* Sc4Mg3Ag3 (P4/mmm, No. 123): r2SCAN meta-GGA magnetization M 0.0 μB per atom
* ScAg3GaBi3 (Cm, No. 8): r²SCAN+rVV10 magnetization M 0.0 μB per atom
* Mn4SnTe2 (I4/mmm), (316) surface: r²SCAN+rVV10 E_surf 0.9 J m⁻²
* Co7BeSi3 (R3m, No. 160), double counting: fixed, bands: pbesol, kelvin: 600: PBEsol+DMFT at 600 K with a fixed double counting magnetic-ion PDOS normalized to the total DOS at the poorer DMFT gap edge (0 when the gap is absent or determined by a wide band) 0.00 %
* SrFeVO5 (C2/c): r²SCAN+U magnetization M 0.0 μB per atom
* YBiSnO6 (P321, No. 150): r²SCAN+rVV10 density 7.07 g/cm3, decomposition energy (negative if stable) 50 meV/atom, E_coh per atom 5.18 eV/atom
* Ba2Zn3Se5 (Cmcm, No. 63): r2SCAN meta-GGA V/N 29 Å^3/atom
* K2AgO(NO3) (Pca21, No. 29): r2SCAN meta-GGA density 3.24 g/cm3, decomposition energy (negative if stable) 65 meV/atom, E_coh per atom 3.50 eV/atom